Calculations on the La-Cu-Ga compound LaCu2Ga in Pmma, #51 (spin-unpolarized) with r2SCAN+rVV10 yield a bulk modulus of 78 GPa.
Calculations on NbSeCl in R3m, #160 with PBE yield an exfoliation energy of 1.9 meV/Å².